Task: estimate the DFT-r2SCAN result for N<sub>6</sub>NpSr<sub>3</sub>Th<sub>2</sub> (C2/m, #12).
Answer: m<sub>h</sub>* along a 1.3 m_e, hole eff. mass (b direction) 1.6 m_e and out-of-plane hole effective mass (⊥ ab) 10 m_e

Task: estimate the r²SCAN+U result for CrO<sub>6</sub>WY (P-31c, #163).
Answer: number of electrons in occupied 2p states per O atom 4.9 and band center ε_2p − E<sub>VBM</sub> of occupied O states -3.36 eV

Q: What does DFT-r2SCAN give for HfO(SO4) (Pnma)?
A: The density ρ is 4.35 g/cm^3.

Task: estimate the DFT-r2SCAN result for Cu<sub>5</sub>Pd<sub>6</sub>S (Immm, #71).
Answer: shortest Pd–S distance 2.46 Å and shortest Pd–Cu distance 2.49 Å